According to DFT-r2SCAN, ScF3 (Pm-3m) (remark: doubtful) has a harmonic mean of the directional hole effective masses of 3.423 mₑ.

At the SevenNet-0+D3(BJ) (machine-learned potential) level, HfSSe (C2/c, No. 15) shows a volume of 22.7 Å^3/atom.

At the DFT-r2SCAN level, the Sr2LaTe3 (11-20) surface (P-3m1, No. 164) (slab thickness = 9.2 Å) shows a calculated energy gap of 0.00 eV.

According to DFT-PBEsol, neutral V_Na (site 2 of 3) in Na3LuCl6 (R3, No. 146) (30-atom supercell, elemental reference states) has a ΔEf of 4.97 eV.

According to MACE-MPA-0 (machine-learned potential), Zn substituting for Ga in In3Ga2Te5 (C2/m) (1 in 6) has a substitution energy E_sub of 0.09 eV.

At the r²SCAN+rVV10 level, Zr_Pt in PtTe (R-3m, No. 166) (on 1 of 14 sublattice sites) shows a lattice constant a of 3.989 Å, a cell parameter along the c axis of 20.40 Å, a mean dopant-site bond length (CN = 6) of 2.782 Å and a change in cell volume per atom of 2.166 %.

According to r²SCAN+SOC, the (100) surface of InAl4N5 (I-4) (10.6 Å film) has an EA of 4.86 eV.

At the DFT-HSE06 level, Hf2TaZr3GaBi2 (Amm2) shows a calculated energy gap of 0.00 eV.

According to DFT-HSE06, neutral V_Ca in CaMg2Pt (Pnma, No. 62) (calculated in a cell of 32 atoms) has an electronic density of states near the Fermi level (within about 0.4 eV) of 0.413 states/eV per atom.

According to DFT-r2SCAN, the (100) surface of Ta4Pt (I4/m) (3.5 Å film) has a calculated energy gap of 0.00 eV.

According to SCAN, Ag4Hg2Sn2Se3S5 (P1, No. 1) (remark: doubtful: it includes the strain energy of another functional's geometry) has an energy of mixing ΔE_mix (reference states: Ag2HgSnSe4 and Ag2HgSnS4, both in space group Pmn21) of 0.376 meV per atom.

According to r²SCAN+rVV10, In_Mg in Mg2Sn2P3As (C2, No. 5) (on 1 of 12 sublattice sites) has a calculated max. energy gap near EF of 1.403 eV and a calculated ε(lowest unoccupied) − ε(highest occupied) of 0.000 eV.

At the DFT-PBEsol level, neutral Ni_Al (next to 8 Al and 4 Mo) in Mo2NiAl5 (P4/mmm, No. 123) (32-atom supercell, elemental reference states) shows a ΔEf of 1.00 eV.

According to DFT-HSE06, the (001) surface of ZnO (Pbca) (8.4 Å film) has an average nearest-neighbour interatomic distance of 1.888 Å, a vertical distance between the film's topmost and bottommost nuclei of 6.722 Å and a shortest nearest-neighbor distance of 1.858 Å.

According to DD-r²SCANH, N_O (site 4 of 4) in LiInW2O8 (C2/c, No. 15) (on 1 of 32 sublattice sites) has a calculated max. energy gap near EF of 3.636 eV, a calculated ε(lowest unoccupied) − ε(highest occupied) of 3.636 eV, a total magnetization of the cell of 1 μB and a largest atomic spin magnetic moment of 0.693 μB.

According to DFT-PBEsol, Mg7CoGe6O21 (P-1, No. 2) (close dopant pair) has a total magnetization of the cell of 2 μB and a largest atomic spin magnetic moment of 0.720 μB.

At the DFT-PBEsol level, neutral Rh_Si in YRh4Si2 (P4_2/mnm, No. 136) (28-atom supercell, elemental reference states) shows a ΔEf of 2.93 eV.

According to DFT-PBEsol, neutral Ba_i in BaPtGa (P2_13, No. 198) (calculated in a cell of 24 atoms) has an electronic density of states near the Fermi level (within about 0.4 eV) of 0.517 states/eV per atom.

At the r²SCAN+D4 level, neutral V_Fr in FrAg2CuSe2 (C2/m, No. 12) (24-atom supercell, elemental reference states) shows a ΔEf of 3.71 eV.

According to DFT-HSE06, the (10-10) surface of ScAu2Zn2Ga (P-3m1) (11.6 Å film) has a calculated energy gap of 0.00 eV.

At the EAM (force field) level, Ta4W5Mo (P4/mmm) shows an elastic stiffness constant C44 of 122.8 GPa, a polycrystalline Poisson's ratio ν (Hill average) of 0.309, a longitudinal sound velocity vl (polycrystalline) of 4.777 km/s, a transverse sound velocity vt of the polycrystalline aggregate of 2.514 km/s and a Debye characteristic temperature from elastic data of 328.2 K.

At the MS-B86bl level, PtPdAuBi (F-43m, No. 216) (remark: doubtful) shows an electronic density of states near the Fermi level (within about 0.4 eV) of 0.407 states/eV per atom.

According to optB88-vdW, the Li2Ba2ZrS5 (010) surface (C2/m, No. 12) (slab thickness = 6.0 Å) has a valence band maximum below the vacuum level of 4.66 eV.

According to r²SCAN+rVV10, neutral V_Pb (site 2 of 4) in Pb8SSe7 (Pmmm, No. 47) (32-atom supercell, elemental reference states) (remark: doubtful) has a ΔEf of 2.35 eV.